According to DFT-HSE06, ordered Cd0.125Zn0.875S0.75Te0.25 in P3m1 (remark: doubtful: it includes the strain energy of another functional's geometry) has an enthalpy of formation of -0.78 eV per atom.
According to DFT-PBEsol, Sc3Ru3ZnGa8 in Pm-3m (far pair) (remark: doubtful: the cell, or its vacuum, may be too small for this result) has a defect–defect interaction energy (negative if attractive) of 0.271 eV.
At the DFT-r2SCAN level, ScMnGe in P31m shows a unit cell dimension a of 6.845 Å and a c-axis length of 3.884 Å.
According to DFT-r2SCAN, NaFeP in P4/nmm has a N(E) within ~0.2 eV of EF of 0.360 states/eV per atom.
At the r2SCAN+rVV10 level, Zn substituting for Ga (6-fold site) in a sheet of Ga2S3 (1 in 16) (remark: doubtful) shows a total spin moment ms of the cell of 0.333 Bohr magnetons and a max. atomic spin moment ms of 0.054 Bohr magnetons.
At the DFT-r2SCAN level, a (10-10) slab of 2H-CuAlO2 in P6_3/mmc (d_slab = 12.3 Å) shows an electron affinity (EA) of 3.08 eV.
At the r2SCAN+SOC level, a (0 0 1) slab of RhPt2Pd8 in C2/m (d_slab = 17.7 Å) shows a work function of 4.89 eV.
At the r2SCAN0 level, a neutral S vacancy (site 1 of 8) in Ti2SnPtS8 in P3m1 (36-atom cell) shows a calculated largest gap near EF of 1.159 eV and a calculated electronic gap between occupied and empty levels of 0.000 eV.
At the DFT-r2SCAN level, Ag3Cu in P-6m2 (remark: doubtful) shows a N(E) within ~0.4 eV of EF of 0.296 states/eV per atom.
At the DFT (LDA) level, a Mn-for-Mo substitution in D019 MoIr3 (substitution level 1/6) (remark: doubtful: it includes the strain energy of another functional's geometry) shows an energy of substitution of 1.06 eV.
According to DFT-HSE06, the (110) surface of V3Cr in P4/mmm (4.1 Å film) has a N(E) within ~0.2 eV of EF of 1.130 states/eV per atom.
At the DFT-HSE06 level, a (1 0 0) slab of K2CuVSe4 in Fddd (d_slab = 6.9 Å) (remark: doubtful: the run may have ended in a false, metastable or unconverged electronic or spin state) shows a calculated band-gap energy of 0.28 eV.
According to vdW-DF2, Pd2AuZn in P4/mmm has a N(E) within ~0.4 eV of EF of 0.257 states/eV per atom.
At the DFT-PBEsol level, a Ni-for-Co substitution in Mg2Co3Ga in R-3m (substitution level 1/12) shows a N(E) within ~0.4 eV of EF of 0.888 states/eV per atom, a spin polarisation of the electronic states near the Fermi level of -52.58 %, a total spin moment ms of the cell of 12.6 Bohr magnetons and a max. atomic spin moment ms of 1.250 Bohr magnetons.
According to vdW-DF-C09, ordered VSe0.5S0.5 in Pmc2_1 (remark: doubtful: it includes the strain energy of another functional's geometry) has a mixing energy relative to VS and VSe in the Pnma structure of 41.06 meV per atom.
At the HSE12 level, a Bi-for-vanadium substitution (next to 6 Se) in ordered MoVS1.5Se2.5 in P3m1 (substitution level 1/6) shows a total spin moment ms of the cell of 5.395 Bohr magnetons and a max. atomic spin moment ms of 1.362 Bohr magnetons.
At the DFT-HSE06 level, W substituting for V in Cu3V2O8 in P21/c (1 in 4) (remark: not the ground state; doubtful: it includes the strain energy of another functional's geometry) shows an energy of substitution of 1.62 eV.
At the rVV10 level, a freestanding sheet of BiAsSe3 in R3m (number of layers: 1) shows an electron affinity (EA) of 5.22 eV.
At the DFT-HSE06 level, a (1 1 0) slab of monoclinic V6C5 in C2/m (d_slab = 4.2 Å) shows a N(E) within ~0.2 eV of EF of 0.351 states/eV per atom.
At the r2SCAN+SOC level, a Mo-for-Nb substitution in Sc2NbZn in P4/mmm (substitution level 1/8) (remark: doubtful: the average over energy may be far from the value at the Fermi level itself, and can even change the other way) shows a N(E) within ~0.4 eV of EF of 0.847 states/eV per atom.
According to SCAN, Nb4O5 in P4_2/nmc has a N(E) within ~0.4 eV of EF of 0.321 states/eV per atom.
According to r2SCAN+rVV10, the (110) surface of LaYNi2Ge4 in Amm2 (5.9 Å film) has a N(E) within ~0.2 eV of EF of 0.452 states/eV per atom.
At the SevenNet-l3i5 (machine-learned potential) level, MgYCo4 in F-43m shows a Poisson's ratio (Voigt–Reuss–Hill average) of 0.350, a longitudinal wave speed cL in a polycrystal of 4.815 km s⁻¹, a transverse sound velocity vt of the polycrystalline aggregate of 2.313 km s⁻¹ and an elastic-constant Debye temperature TD of 317.9 K.
According to SCAN+rVV10, a Ge-for-As substitution in chalcopyrite GaAs0.5Sb0.5 (substitution level 1/8) (remark: doubtful: it includes the strain energy of another functional's geometry) has an energy of substitution of 0.95 eV.